Computed values

LAK on r2SCAN geometries predicts that an O atom (bonded to 1 In and 2 Ga; 2.73 Å from the defect) at an O vacancy holding one H (charge +1; as H on metal; the missing O was bonded to 1 In, 1 Ga and 1 Zn; nearest metals Ga at 1.8 Å, Zn at 1.9 Å, In at 2.2 Å, Zn at 3.2 Å and Ga at 3.2 Å) in amorphous InGaZnO4 (cooled at 270 K/ps) (remark: such values missed their lab check; a learned potential made the glass) has a nuclear quadrupole coupling constant C_Q of ¹⁷O of 4.88 MHz.